Q: What does DFT (r2SCAN) give for Ra3SrSi2O8 (space group P-3m1, No. 164) (remark: the crystal is unstable)?
A: The energy liberated by reaction with solid H2O is 0.14 eV per molecule.